DFT results

Si (silicon), substitutional Pt atom, charge -1, spin 1/2, about C1 symmetry, nucleus: Si with 4 Si at 2.34 to 2.36 Å, 3.86 Å from the atom with the most spin
functional: DD-PBE0 on HSE06 geometries
remark: not the lowest state that a search found; the ground state is unsure; the isotropic part lacks core polarization
isotropic hyperfine constant a(²⁹Si): -32.2 MHz
axial component b of the ²⁹Si hyperfine tensor (A∥ = a + 2b): -3.69 MHz